DFT results

| Formula | System | Method | Remark | Result |
|---|---|---|---|---|
| splitting of surface-bound SiClN(C(CH₃)(NCH₃))(CH₃) into surface-bound SiN(C(CH₃)(NCH₃))(CH₃) and one Cl adatom on the NiSi₂(111) slab terminated by silicon | - | r2SCAN+rVV10//rev-vdW-DF2 | the same calculation in rev-vdW-DF2 missed its lab check | forward barrier Ea,fwd, referenced to the adsorbed reactant 0.62 eV |
| surface reaction SiClF* → SiCl* + F* on the Ni-terminated δ-Ni₂Si(100) surface (axes b < a < c) | - | r2SCAN+rVV10//rev-vdW-DF2 | the same calculation in rev-vdW-DF2 missed its lab check | forward barrier Ea,fwd, referenced to the adsorbed reactant 1.18 eV |
| reaction Ti(N(CH3)2)2Cp(NH)* → Ti(HN(CH3)2)(N(CH3)2)CpN* on N/Ti-terminated TiN(100) | - | RPBE//rev-vdW-DF2 | a much lower path may exist | forward barrier Ea,fwd, referenced to the adsorbed reactant 0.57 eV |
| Al(CH₃O)I(a) → AlI(a) + CH₃O(a) at the Al-terminated Al₃Ta(110) surface | - | RPBE//rev-vdW-DF2 | the saddle has no imaginary mode on a rigid slab | forward barrier Ea,fwd, referenced to the adsorbed reactant 0.71 eV |
| reaction Mo(CH2CHCH2)Cp(CO)2* → Mo(CH2CHCH2)Cp(CO)* + CO* on Mo(110) precovered with 2.9 CH2CHCH2 per nm² | 1.75 nm² cell | optB88-vdW//rev-vdW-DF2 | the same calculation in rev-vdW-DF2 missed its lab check on clean surfaces' barriers; the layer rearranges into a higher form than its reference, and a lower one may exist; an adsorbed state may be short-lived; the search may have missed a lower arrangement of the layer; only an estimate, as no saddle converged | forward barrier Ea,fwd, referenced to the adsorbed reactant 0.51 eV |
| dissociation of adsorbed AlH(N(CH₃)₃) into adsorbed AlH and adsorbed N(CH₃)₃ on Co(0001) | - | r2SCAN+rVV10//rev-vdW-DF2 | the same calculation in rev-vdW-DF2 missed its lab check | forward barrier Ea,fwd, referenced to the adsorbed reactant 0.79 eV |
| the reaction CH3F* → CH3* + F* on Si-terminated C54-TiSi2(111) | - | RPBE//rev-vdW-DF2 | - | forward barrier Ea,fwd, referenced to the adsorbed reactant 0.91 eV; ETS relative to the gas-phase reactant 0.97 eV |
| breakdown of CHCC already adsorbed on copper (111) into CH* and C2* | - | r2SCAN+rVV10//rev-vdW-DF2 | the same calculation in rev-vdW-DF2 missed its lab check | forward barrier Ea,fwd, referenced to the adsorbed reactant 1.73 eV |
| breakdown of CCHCH₂CHCCCH₂CO already adsorbed on iridium (111) into CH₂CCCHCH₂CHC* and CO* | - | RPBE//rev-vdW-DF2 | - | forward barrier Ea,fwd, referenced to the adsorbed reactant 0.78 eV |
| the reaction Ru(C6H6)(chd)* → Ru(chd)* + C6H6* on Ru(0001) precovered with 7.5 NH per nm² | 1.59 nm² cell, chd: 1,3-cyclohexadiene | r2SCAN+rVV10//rev-vdW-DF2 | the same calculation in rev-vdW-DF2 missed its lab check on clean surfaces' barriers; the path may rise further; only an estimate, as no saddle converged | forward barrier Ea,fwd, referenced to the adsorbed reactant 1.44 eV; ETS relative to the gas-phase reactant 0.34 eV |
| the reaction SiH3SiH* → SiH3* + SiH* on Ru/Si-terminated CsCl-type RuSi(110) | - | RPBE//rev-vdW-DF2 | a bond is so stretched that an adsorbate may be little more than its pieces | forward barrier Ea,fwd, referenced to the adsorbed reactant 0.62 eV |
| CH₃CHCH₂* ⟶ CH₃CHCH* + H* at the Si-terminated (011) facet of RhSi (MnP structure type, lattice constants b < a < c) | - | RPBE//rev-vdW-DF2 | - | forward barrier Ea,fwd, referenced to the adsorbed reactant 1.06 eV; ETS relative to the gas-phase reactant 0.81 eV |
| reaction Ti(CH3)2Cp2* → Ti(cyclo[CCHCHCHCH])(CH3)2(Cp)* + H* on Al-terminated Al3Ti(110) precovered with 2.7 CH3CH(CH2)CH3 per nm² | 1.87 nm² cell | optB88-vdW//rev-vdW-DF2 | the same calculation in rev-vdW-DF2 missed its lab check on clean surfaces' barriers; the program warned about an electronic state; an adsorbed state may be short-lived; it may split as it lands; the barrier may be too high, as the path starts above the reactants' lowest state | forward barrier Ea,fwd, referenced to the adsorbed reactant 1.73 eV |
| Pt(CO)₂* → Pt(CO)* + CO* on Si-terminated PtSi(011) (lattice parameters b < a < c) | - | r2SCAN+rVV10//rev-vdW-DF2 | the same calculation in rev-vdW-DF2 missed its lab check | forward barrier Ea,fwd, referenced to the adsorbed reactant 0.75 eV |
| reaction AlCpCl2* → AlCpCl* + Cl* on Al-terminated γ-TiAl(110) | - | RPBE//rev-vdW-DF2 | - | forward barrier Ea,fwd, referenced to the adsorbed reactant 0.11 eV; ETS relative to the gas-phase reactant -0.71 eV |
| transfer of an hfac ligand from adsorbed AlH(hfac) to the Rh(111) surface to leave adsorbed AlH | hfac: hexafluoroacetylacetonate | rev-vdW-DF2 | this method missed its lab check; only an estimate, as no saddle converged | forward barrier Ea,fwd, referenced to the adsorbed reactant 1.66 eV |
| HF* + * → F* + H* on Al/Ni-terminated NiAl(110), with * a surface site | - | optB88-vdW//rev-vdW-DF2 | the same calculation in rev-vdW-DF2 missed its lab check | forward barrier Ea,fwd, referenced to the adsorbed reactant 0.11 eV; ETS relative to the gas-phase reactant -0.13 eV |
| *CH₂N → *HCN + *H on the Co/Si-terminated CoSi(100) facet | - | RPBE//rev-vdW-DF2 | - | forward barrier Ea,fwd, referenced to the adsorbed reactant 0.89 eV |
| *AlHI₂ → *AlI₂ + *H on the Al/Ir-terminated IrAl(110) facet | - | optB88-vdW//rev-vdW-DF2 | the same calculation in rev-vdW-DF2 missed its lab check; a bond is so stretched that an adsorbate may be little more than its pieces | forward barrier Ea,fwd, referenced to the adsorbed reactant 0.21 eV |
| reaction ring-C6* → chain-C6* on Si-terminated tetragonal MoSi2(112) | chain-C6: a chain of bare carbon atoms, ring-C6: a ring of bare carbon atoms | RPBE//rev-vdW-DF2 | a pose that displaces a surface atom is lower; the surface itself rearranges | forward barrier Ea,fwd, referenced to the adsorbed reactant 0.92 eV |
| *SiHF₃ → *SiF₃ + *H on the Si/Ti-terminated Ti₅Si₃(0001) facet | - | r2SCAN+rVV10//rev-vdW-DF2 | the same calculation in rev-vdW-DF2 missed its lab check; run without spin, with rev-vdW-DF2's change with spin added; the program warned about an electronic state; the barrier may be too low, as DFT didn't follow the whole path; it probably has a faster way to split | forward barrier Ea,fwd, referenced to the adsorbed reactant 0.43 eV; ETS relative to the gas-phase reactant -1.67 eV |
| reaction Al(N(CH3)2)(C2H5)* → Al(N(CH3)2)* + C2H5* on Al/Sc-terminated Al3Sc(111) | - | r2SCAN+rVV10//rev-vdW-DF2 | the same calculation in rev-vdW-DF2 missed its lab check | forward barrier Ea,fwd, referenced to the adsorbed reactant 1.32 eV |
| the reaction Hf(N(CH3)2)2N* → Hf(N(CH3)2)N* + N(CH3)2* on Hf/N-terminated HfN(100) | - | r2SCAN+rVV10//rev-vdW-DF2 | the same calculation in rev-vdW-DF2 missed its lab check; the saddle has no imaginary mode on a rigid slab; the program warned about an electronic state | forward barrier Ea,fwd, referenced to the adsorbed reactant 1.48 eV |
| CHNH* → CH* + NH* on Si-terminated IrSi(011) (lattice parameters b < a < c) | - | optB88-vdW//rev-vdW-DF2 | the same calculation in rev-vdW-DF2 missed its lab check | forward barrier Ea,fwd, referenced to the adsorbed reactant 1.72 eV |